Calculated properties

hydroxylated (0001) surface of α-quartz SiO2 with 9.7 geminal silanol groups nm⁻², etch step (*O)2Si(OH)2 + HF(g) + NH3(g) → (*O)SiF(OH)2 + *OH + NH3(g) (HF breaking the Si-O back bond, with NH3 as the proton's relay), 1.44 nm² cell by rev-vdW-DF2//r2SCAN+rVV10 (remark: r2SCAN+rVV10 missed its lab check on barriers; a better way to the gas may need less; a lower path may exist) => overall barrier (largest rise from any state to a later one, desorption included) 1.79 eV